Simulation summary

1. MnGa2S4 (I-4): Boltzmann equation in the hybrid HSE06 relative coherence contribution to the lattice thermal conductivity at room temperature (BTE, HSE06) 0.58 %, average fractional linewidth Γ/ω at room temperature from the HSE06 phonon BTE 0.95 %
2. huntite-type NdGa₃B₄O₁₂: Boltzmann equation in the hybrid HSE06 relative coherence contribution to the lattice thermal conductivity at room temperature (BTE, HSE06) 10.63 %, max/min LTC anisotropy at room temperature (DFT-HSE06 + BTE) 1.25, κL along the lowest-κ direction at room temperature (HSE06, BTE) 4.42 W/(m·K), average fractional linewidth Γ/ω at room temperature from the HSE06 phonon BTE 1.82 %, Tr(κph)/3 at room temperature at the HSE06 level 4.8 W/(m·K)
3. Sc₅CuSe₄ (I4/m): Boltzmann equation in the hybrid HSE06 relative coherence contribution to the lattice thermal conductivity at room temperature (BTE, HSE06) 2.59 %, average fractional linewidth Γ/ω at room temperature from the HSE06 phonon BTE 0.77 %
4. Si2ON2 (Cmc21): Boltzmann equation in the hybrid HSE06 relative coherence contribution to the lattice thermal conductivity at room temperature (BTE, HSE06) 0.25 %, max/min LTC anisotropy at room temperature (DFT-HSE06 + BTE) 1.29, κL along the lowest-κ direction at room temperature (HSE06, BTE) 76.67 W/(m·K), average fractional linewidth Γ/ω at room temperature from the HSE06 phonon BTE 0.35 %, Tr(κph)/3 at room temperature at the HSE06 level 91.41 W/(m·K)
5. CaSnGeO5 (C2/c): Boltzmann equation in the hybrid HSE06 relative coherence contribution to the lattice thermal conductivity at room temperature (BTE, HSE06) 26.45 %, max/min LTC anisotropy at room temperature (DFT-HSE06 + BTE) 1.44, phonon thermal conductivity κph at room temperature in the direction of poorest heat conduction, calculated with HSE06 1.78 W/(m·K), average fractional linewidth Γ/ω at room temperature from the HSE06 phonon BTE 5.99 %, direction-averaged lattice thermal conductivity κ_lat at room temperature from the HSE06 phonon BTE 2.08 W/(m·K)
6. Mg2SnGeN4 (Pmn21): Boltzmann equation in the hybrid HSE06 relative coherence contribution to the lattice thermal conductivity at room temperature (BTE, HSE06) 0.33 %, max/min LTC anisotropy at room temperature (DFT-HSE06 + BTE) 1.40, κL along the lowest-κ direction at room temperature (HSE06, BTE) 43.55 W/(m·K), average fractional linewidth Γ/ω at room temperature from the HSE06 phonon BTE 0.39 %, direction-averaged lattice thermal conductivity κ_lat at room temperature from the HSE06 phonon BTE 53.48 W/(m·K), orientation-averaged phonon thermal conductivity at room temperature for a crystallite size of 20 nm, calculated with the HSE06 hybrid functional 7.37 W/(m·K)
7. CuInF6 (R-3): Boltzmann equation in the hybrid HSE06 relative coherence contribution to the lattice thermal conductivity at room temperature (BTE, HSE06) 5.01 %, mean relative phonon linewidth at room temperature (HSE06) 2.9 %
8. NbGaSr₂O₆ (I4/m): Boltzmann equation in the hybrid HSE06 relative coherence contribution to the lattice thermal conductivity at room temperature (BTE, HSE06) 15.77 %, max/min LTC anisotropy at room temperature (DFT-HSE06 + BTE) 1.22, κL along the lowest-κ direction at room temperature (HSE06, BTE) 3.69 W/(m·K), average fractional linewidth Γ/ω at room temperature from the HSE06 phonon BTE 3.53 %, Tr(κph)/3 at room temperature at the HSE06 level 3.96 W/(m·K)
9. Eu₃Si₆O₉N₄ (P3): Boltzmann equation in the hybrid HSE06 relative coherence contribution to the lattice thermal conductivity at room temperature (BTE, HSE06) 19.98 %, mean relative phonon linewidth at room temperature (HSE06) 2.9 %
10. Y2GeO5 (C2/c): Boltzmann equation in the hybrid HSE06 relative coherence contribution to the lattice thermal conductivity at room temperature (BTE, HSE06) 17.32 %, max/min LTC anisotropy at room temperature (DFT-HSE06 + BTE) 1.28, κL along the lowest-κ direction at room temperature (HSE06, BTE) 2.70 W/(m·K), average fractional linewidth Γ/ω at room temperature from the HSE06 phonon BTE 2.23 %, Tr(κph)/3 at room temperature at the HSE06 level 3.15 W/(m·K)
11. LuScB₂O₆ (R3̄): Boltzmann equation in the hybrid HSE06 relative coherence contribution to the lattice thermal conductivity at room temperature (BTE, HSE06) 2.99 %, max/min LTC anisotropy at room temperature (DFT-HSE06 + BTE) 1.23, κL along the lowest-κ direction at room temperature (HSE06, BTE) 8.30 W/(m·K), mean relative phonon linewidth at room temperature (HSE06) 1.5 %, direction-averaged lattice thermal conductivity κ_lat at room temperature from the HSE06 phonon BTE 9.59 W/(m·K)
12. ScZnCsS₃ (Cmcm): Boltzmann equation in the hybrid HSE06 relative coherence contribution to the lattice thermal conductivity at room temperature (BTE, HSE06) 6.40 %, max/min LTC anisotropy at room temperature (DFT-HSE06 + BTE) 4.34, κL along the lowest-κ direction at room temperature (HSE06, BTE) 0.82 W/(m·K), average fractional linewidth Γ/ω at room temperature from the HSE06 phonon BTE 2.42 %, Tr(κph)/3 at room temperature at the HSE06 level 2.21 W/(m·K)
13. NbNa₃O₄ (C2/m): Boltzmann equation in the hybrid HSE06 relative coherence contribution to the lattice thermal conductivity at room temperature (BTE, HSE06) 37.07 %, max/min LTC anisotropy at room temperature (DFT-HSE06 + BTE) 1.35, κL along the lowest-κ direction at room temperature (HSE06, BTE) 1.36 W/(m·K), average fractional linewidth Γ/ω at room temperature from the HSE06 phonon BTE 5.06 %, Tr(κph)/3 at room temperature at the HSE06 level 1.6 W/(m·K)
14. ordered In₀.₅Al₀.₅N (Pna2₁): Boltzmann equation in the hybrid HSE06 relative coherence contribution to the lattice thermal conductivity at room temperature (BTE, HSE06) 0.19 %, max/min LTC anisotropy at room temperature (DFT-HSE06 + BTE) 1.07, κL along the lowest-κ direction at room temperature (HSE06, BTE) 52.62 W/(m·K), average fractional linewidth Γ/ω at room temperature from the HSE06 phonon BTE 0.40 %, Tr(κph)/3 at room temperature at the HSE06 level 54.9 W/(m·K)
15. V₂Zn₂CuO₈ (P1̄): Boltzmann equation in the hybrid HSE06 relative coherence contribution to the lattice thermal conductivity at room temperature (BTE, HSE06) 6.37 %, mean relative phonon linewidth at room temperature (HSE06) 2.5 %
16. perovskite VScO₃: Boltzmann equation in the hybrid HSE06 relative coherence contribution to the lattice thermal conductivity at room temperature (BTE, HSE06) 17.24 %, average fractional linewidth Γ/ω at room temperature from the HSE06 phonon BTE 2.99 %